Q: What does r2SCAN+rVV10 give for a surface Ru atom (bonded to H, 6 Al and 4 Ru, and to 2 C of the adsorbate; 0.2 Å above the adsorbate-free surface's top heavy atom; one of 2 alike) beside reacted GaEt3 (split into C2H5Ga (on Al and Ru) and 2 × C2H5 (on Ru)) on bare (110) face of RuAl (adsorption density 1.00 nm⁻²) (remark: other products may be lower)?
A: The d_max(Ru–C) to the adsorbate is 2.35 Å.